Q: What does DD-r2SCANH with spin-orbit coupling give for CuAu2TaSe4 (P-42m)?
A: The bandgap difference (lowest direct − fundamental, DD-r2SCANH) is 0.42 eV.

Q: What does DD-r2SCANH with spin-orbit coupling give for antiperovskite Mg3BiN?
A: The bandgap difference (lowest direct − fundamental, DD-r2SCANH) is 0.25 eV.